Simulation summary

compound  symmetry  case  theory  remark  result
ZnMgGe₃O₈  Cm, #8  neutral germanium vacancy (site 1 of 2), 26-atom cell  r2SCAN+rVV10  -  net magnetic moment of the simulation cell (spin only) 4 μ_B; highest spin moment of any atom 0.637 μ_B
Mg12Zn2InGa3  P-6  -  hybrid DFT (HSE06)  -  density of electronic states g(E) within roughly 0.4 eV on either side of the Fermi level 0.341 states/eV per atom; energy relative to the composition-weighted average of Mg₆ZnGa₂ and Mg₆ZnIn₂ in their P6̄2m forms 1.355 meV/atom
NbZrCGe  P3̄m1, #164  neutral niobium-on-germanium antisite defect, 32-atom cell, from the pure elements  r2SCAN-L  doubtful: it includes the strain energy of another functional's geometry  defect formation enthalpy ΔHf 2.61 eV
AgHg2BS4  Pmn21  Se substituting for S (site 3 of 3), 1 in 16  DFT (LDA)  doubtful: it includes the strain energy of another functional's geometry  energy of substitution 0.65 eV
Sr₂CuO₃ (distrontium cuprate)  Immm, #71  tantalum substituting for copper, 1 in 5  TM  -  density of electronic states g(E) within roughly 0.4 eV on either side of the Fermi level 0.164 states/eV per atom
PbCa(110) surface  P4/mmm, #123  12.6 Å film  DFT (PBEsol)  -  surface energy 0.57 J m⁻²
Rh₅NbSi  P4/mmm, #123  neutral silicon vacancy, 28-atom cell  v2-sregTM  -  density of electronic states g(E) within roughly 0.4 eV on either side of the Fermi level 0.862 states/eV per atom
Mn₂CrSi(110) surface  Fm3̄m, #225  3.9 Å film  DFT (r2SCAN)  doubtful  net magnetic moment μ 0.73 μ_B/atom
Zn₄AgPd₅(101) surface  P4/mmm, #123  11.4 Å film  DFT (r2SCAN)  -  mean distance to the closest neighbouring atom 2.586 angstrom; film thickness t from the outermost nuclear positions 10.70 angstrom; min. internuclear distance 2.502 angstrom
NiGeO₃(0001) surface  R3̄, #148  4.5 Å film  r2SCAN+rVV10  -  surface energy 1.17 J m⁻²
GaZn₂CuY₄  R3̄m, #166  mercury substituting for zinc, 1 in 8  DFT (r2SCAN)  -  energy of substitution -0.33 eV
Mn4SnSb3  P-6m2  In substituting for Sn, 1 in 4  DFT (r2SCAN)  -  density of electronic states g(E) within roughly 0.4 eV on either side of the Fermi level 0.426 states/eV per atom; spin polarization ratio near the Fermi energy 4.62 %; net magnetic moment of the simulation cell (spin only) 57.69 μ_B; highest spin moment of any atom 3.986 μ_B
Co₇Hf₄Ge₆  Im3̄m, #229  titanium substituting for hafnium, 1 in 8  DFT (r2SCAN)  -  density of electronic states g(E) within roughly 0.4 eV on either side of the Fermi level 0.521 states/eV per atom
Ge₃SSeTe(010) surface  Cm, #8  4.0 Å film  DFT (LDA)  -  calculated direct gap Eg,dir 1.099 eV
Al₃Zn₄  P6₃/m, #176  -  HISS  -  density of electronic states g(E) within roughly 0.4 eV on either side of the Fermi level 0.306 states/eV per atom
NiSO4  Cmcm  neutral O interstitial, 48-atom cell  hybrid DFT (HSE06)  not the ground state  calculated maximum bandgap in the neighbourhood of the Fermi energy 4.341 eV; calculated electronic gap between occupied and empty levels 4.341 eV; net magnetic moment of the simulation cell (spin only) 16 μ_B; highest spin moment of any atom 1.783 μ_B